Compound & System & Functional & Remark & Adsorbate formation energy averaged over the layer, 10.7 nm⁻², with chemical potentials set by PH$_3$(g) and H$_2$(g) [eV] & Adsorbate formation energy averaged over the layer, 12.8 nm⁻², with chemical potentials set by PH$_3$(g) and H$_2$(g) [eV] \\
\hline
overlayer of P adatoms on the Al/Cu-terminated θ-phase CuAl$_2$(101) surface & surface cell area 1.41 nm² & rev-vdW-DF2 & not checked against measurements; the surface itself rearranges; may be far too high, as forms that rebuild the surface were set aside & -0.64 & -0.55 \\